First-principles data

[GGA-PBEsol] monoclinic calcium nitride CaN6 (No. 11): average Ca-site bond length (9 nearest neighbors) = 2.664 Å